r²SCAN gives orthorhombic LaGeSi (Immm, No. 71) a R at λ = 450 nm of 52 %, a R at λ = 550 nm of 50 %, a R at λ = 633 nm of 55 % and a R at λ = 650 nm of 56 %.
HSE06 gives Ba2P2O7 (P1) a calculated smallest direct gap of 7.32 eV and a calculated Eg (with SOC) of 7.22 eV.